DFT results

| compound | system | theory | remark | harmonic O–H stretch wavenumber [cm-1] | r(O–H) [Å] | QTAIM charge of H [e] |
|---|---|---|---|---|---|---|
| interstitial H in amorphous In2O3 | charge -1, as a hydroxyl whose O is bonded to In at 2.23 Å, In at 2.26 Å, In at 2.29 Å, with the next O 2.15 Å from H | r2SCAN | a learned potential made the glass; this method's wavenumbers just missed their lab check | 3623 | 0.973 | 0.61 |
| H interstitial in amorphous In-Ga-O (In:Ga = 3:1) | charge -1, hydroxyl O bonded to In at 2.14 and 2.31 Å, next O at 2.55 Å from H | r2SCAN | a learned potential made the glass; this method's wavenumbers just missed their lab check | 3711 | 0.968 | 0.57 |
| interstitial H in amorphous In-Zn oxide (In:Zn = 1:2) | charge -1, as a hydroxyl whose O is bonded to Zn at 2.06 Å, Zn at 2.23 Å, In at 2.27 Å, with the next O 1.69 Å from H | r2SCAN | a learned potential made the glass; this method's wavenumbers just missed their lab check | 3037 | 0.998 | 0.61 |
| H interstitial in low-density amorphous InGaZnO4 (4.75 g/cm³) | +1 charge state, OH with O bonded to In×2 (2.23/2.26 Å) and Zn (2.37 Å), d(H···O) = 2.9 Å to the next O | r2SCAN | a learned potential made the glass; this method's wavenumbers just missed their lab check | 3762 | 0.966 | 0.57 |